Simulation summary

At the SevenNet-l3i5+D3(BJ) (machine-learned potential) level, Si11GeN16 (P1) (+2% uniaxial strain along [001]) shows a V/N of 10.7 A^3/atom.
According to PBE0@PBE, Sn3Ge2SiN8 (Pm) (-2% equibiaxial strain in (001)) has a calculated minimum direct energy gap of 3.113 eV.
According to r²SCAN, AuCuSn8 (C222) has a formation energy of 0.08 eV/atom.
At the DFT-LDA level, W3MoSe8 (Pmm2) (+3% equibiaxial strain in (010)) shows a calculated minimum direct energy gap of 1.100 eV.
At the GGA-PBEsol level, RuCo4Ni2 (Cm) shows a lattice parameter a of 10.81 Å, a b of 2.483 Å, a c-axis length of 6.090 Å, a volumetric mass density of 9.943 g/cc, an average nearest-neighbor distance ⟨dNN⟩ of 2.432 Å and a lattice angle β of the conventional cell of 111.9 °.
According to r²SCAN, Al2NP (P3m1) (+1.5% equibiaxial strain in (0001)) has a V/N of 15.3 A^3/atom.
At the TPSS level, ZrMoN2 (P-3m1) (cell parameters taken from TiMoN2) shows a density of states within about 0.2 eV of the Fermi energy of 0.281 states/eV per atom and a ⟨vF⟩ of 3.880 10⁵ m/s.
At the PET-MAD-S 1.6 (machine-learned potential) level, CaF2-type PtAl2 shows a compression modulus of 126 GPa.